Computed values

At the DFT-r2SCAN level, an O atom (bonded to 2 In and 2 Zn; 3.44 Å from the defect) at interstitial H (charge -1; as a hydroxyl; nearest metals Zn at 2.4 Å, Zn at 2.4 Å, Zn at 2.5 Å, In at 2.7 Å and Ga at 2.8 Å) in amorphous InGaZnO4 (remark: not checked against measurements; a learned potential made the glass; metals trap two of the electrons, and in HSE06 such forms are almost never as stable as charge +1; includes a lasting rearrangement of the glass; without the cell's charged background, about 0.2 eV higher per unit of positive charge; with the core hole its sign may differ) shows an initial-state O 1s core-level shift (CLS) from the mean O binding energy in the defect-free film of -0.13 eV and a change in the atom's initial-state O 1s binding energy on introducing the defect of -0.02 eV.